DFT results

In2Cu2Hf2Se5S (Pm, No. 6), under uniaxial strain of +3% in the [100] direction | r²SCAN | cell parameter a: 8.999 Å | unit-cell parameter b: 3.794 Å | cell parameter along the c axis: 9.184 Å | calculated density: 6.479 g/cm³ | mean nearest-neighbor separation: 2.608 Å | minimum first-shell distance around Cu: 2.283 Å
fcc Ru | r²SCAN | cell parameter a: 3.785 Å | calculated density: 12.38 g/cm³ | mean nearest-neighbor separation: 2.677 Å | minimum first-shell distance around Ru: 2.677 Å | maximum first-shell Ru–neighbour separation r_max: 2.677 Å [experimental value: Ru (hexagonal, P63/mmc): density 12.45 g/cm³]